Q: What does r2SCAN+rVV10 give for a (1 1 0)-oriented surface of TlSe-type thallium monosulfide?
A: The specific surface energy is 0.3 J/m².

Task: estimate the DFT-r2SCAN result for a (1 0 1)-oriented surface of monoclinic Ti₃CuBi₂Sr₂O₁₂ [C2].
Answer: specific surface energy 0.8 J/m²